DFT results

Calculations on N substituting for O (site 3 of 3) in Ca2NiWO6 [P21/c] (1 in 24) with AK13 yield a calculated ε(lowest unoccupied) − ε(highest occupied) of 0.284 eV. Calculations on Fe at the Al position (site 1 of 3) in Al$_3$In$_3$NP$_5$ [P3m1] (1 in 9) with PBE0 (remark: doubtful: the moment doesn't fit the electron count, so bands are partly filled on this k-mesh) yield a calculated ε(lowest unoccupied) − ε(highest occupied) of 0.000 eV, a total spin magnetic moment of the cell of 4.5 μB and a highest spin magnetic moment among all atomic sites of 3.766 μB. With HSE06, we obtain for AgCu2BiF8 [I422] a calculated ε(lowest unoccupied) − ε(highest occupied) of 3.661 eV and a highest spin magnetic moment among all atomic sites of 0.823 μB. With DD-r2SCANH, we obtain for a P_{S} center (site 1 of 6) in HfZrTiS6 [P3m1] (substitution level 1/24) a calculated ε(lowest unoccupied) − ε(highest occupied) of 0.000 eV. With DD-RSH-CAM, we obtain for Au at the Ti position in orthorhombic TiBaO$_3$ (1 in 6) a calculated ε(lowest unoccupied) − ε(highest occupied) of 2.496 eV, a total spin magnetic moment of the cell of 1 μB and a highest spin magnetic moment among all atomic sites of 0.385 μB. With LDA, we obtain for InGaAlSb3 [Pm] a calculated ε(lowest unoccupied) − ε(highest occupied) of 0.025 eV. With r²SCAN, we obtain for a neutral Si vacancy (site 2 of 9) in Sn2Ge5Si9 [P1] (32-atom cell) a calculated ε(lowest unoccupied) − ε(highest occupied) of 0.000 eV. Calculations on a neutral N monovacancy (next to 2 Ga and 4 Sc) in GaSc$_3$N$_4$ [C2/m] (32-atom cell) with HSE06 yield a calculated ε(lowest unoccupied) − ε(highest occupied) of 0.000 eV. Calculations on Sn$_5$Ge$_6$Si$_5$ [P1] with HSE03 yield a calculated ε(lowest unoccupied) − ε(highest occupied) of 0.190 eV. Calculations on Y$_3$La$_5$Sb$_8$ [R$\bar{3}$m] with HSE12s yield a calculated ε(lowest unoccupied) − ε(highest occupied) of 0.000 eV. With HSE06+D3(BJ), we obtain for P at the Te position (next to 3 Sb) in BiSb$_2$Te$_3$ [P$\bar{3}$m1] (1 in 18) a calculated ε(lowest unoccupied) − ε(highest occupied) of 0.000 eV and a calculated largest E$_g$ near the Fermi energy of 0.210 eV. Calculations on S substituting for C (site 1 of 2) in C [R-3m] (3.57% S) with HSE06 yield a calculated ε(lowest unoccupied) − ε(highest occupied) of 0.045 eV. With r²SCAN, we obtain for P at the Ga position in hexagonal GaInO$_3$ [P6$_3$/mmc] (25% P) a calculated ε(lowest unoccupied) − ε(highest occupied) of 0.000 eV. With GW (G0W0@r2SCAN), we obtain for Mn substituting for Li in Li3NbO4 [I-43m] (1 in 12) a calculated ε(lowest unoccupied) − ε(highest occupied) of 1.865 eV. With r2SCAN+D3(BJ)-ATM, we obtain for a neutral Zr monovacancy in a sheet of ZrTe (36-atom cell) a calculated ε(lowest unoccupied) − ε(highest occupied) of 0.000 eV. With TM, we obtain for Pb substituting for Cd in CdSe [Fm-3m] (1 in 16) a calculated ε(lowest unoccupied) − ε(highest occupied) of 0.000 eV.